DFT results

Calculations on CaAgAl6 (space group P4/mmm) with r2SCAN yield a formation energy of -0.2 eV per atom.

With r2SCAN, we obtain for CrFeRh₂ (space group No. 139) a formation energy of -0.2 eV per atom.

Calculations on AgNb14O36 (space group Immm) with r2SCAN yield a formation energy of -2.8 eV per atom.

With r2SCAN, we obtain for Ba₃Al (space group No. 63) a formation energy of -0.1 eV per atom.

With r2SCAN, we obtain for PtGaSi (space group P4/nmm) a formation energy of -0.6 eV per atom.

With r2SCAN+rVV10, we obtain for CaPbI4 (space group C2/m) a formation energy of -1.3 eV per atom.

Calculations on Fe₃Sn (space group No. 221) with r2SCAN yield a formation energy of 0.1 eV per atom.

With r2SCAN, we obtain for Ta₄W₃Pt (space group No. 47) a formation energy of -0.2 eV per atom.

With r2SCAN, we obtain for Ta₅WRu₄ (space group No. 123) a formation energy of -0.3 eV per atom.

With r2SCAN, we obtain for Zr₂TiNi (space group No. 99) a formation energy of -0.2 eV per atom.

With r2SCAN+rVV10, we obtain for Tl₃PaBr₇ (space group No. 8) a formation energy of -1.3 eV per atom.

With r2SCAN, we obtain for Sr₂Zn₅In (space group No. 63) a formation energy of -0.3 eV per atom.

Calculations on Ti2Fe2RhPtGa2 (space group P-4m2) with r2SCAN yield a formation energy of -0.6 eV per atom.

Calculations on Au3Zn2Sn2 (space group C2/m) with r2SCAN yield a formation energy of -0.1 eV per atom.

Calculations on Ca₅Zn₂Bi₅ (space group No. 12) with r2SCAN+rVV10 yield a formation energy of -0.7 eV per atom.

Calculations on CsNaSbCl6 (space group P312) with r2SCAN+rVV10 yield a formation energy of -1.5 eV per atom.

Calculations on Sr₃Cu₃(PO₄)₄ (space group No. 14) with r2SCAN yield a formation energy of -2.4 eV per atom.

Calculations on YRhSb (space group No. 62) with r2SCAN yield a formation energy of -1.1 eV per atom.

With r2SCAN, we obtain for Au₆Zn₂Al (space group No. 12) a formation energy of -0.2 eV per atom.

Calculations on ErTmF₆ (space group No. 225) with r2SCAN yield a formation energy of -4.5 eV per atom.

With r2SCAN, we obtain for Hf4Co3Rh (space group R-3m) a formation energy of -0.5 eV per atom.

With r2SCAN, we obtain for SrRh₄Sb₂ (space group No. 136) a formation energy of -0.5 eV per atom.

With r2SCAN+rVV10, we obtain for K2AcNpTe4 (space group P2/m) a formation energy of -1.6 eV per atom.

Calculations on Cs₂In₂Cl₅ (space group No. 74) with r2SCAN+rVV10 yield a formation energy of -1.7 eV per atom.

With r2SCAN+rVV10, we obtain for GaPo (space group No. 187) a formation energy of -0.2 eV per atom.

With r2SCAN, we obtain for Ca₂BiTaO₆ (space group No. 11) a formation energy of -2.7 eV per atom.

With r2SCAN, we obtain for CoRuGaSi (space group No. 216) a formation energy of -0.3 eV per atom.

Calculations on ZrRh2 (space group C2/m) with r2SCAN yield a formation energy of -0.8 eV per atom.

Calculations on YSc₂ZnN (space group No. 123) with r2SCAN yield a formation energy of -1.0 eV per atom.

With r2SCAN+rVV10, we obtain for CoFeSe₂ (space group No. 115) a formation energy of -0.3 eV per atom.

Calculations on Rh₂PdIn₃ (space group No. 164) with r2SCAN yield a formation energy of -0.5 eV per atom.

With r2SCAN, we obtain for Sc₃Pd₃Al₂ (space group No. 193) a formation energy of -0.9 eV per atom.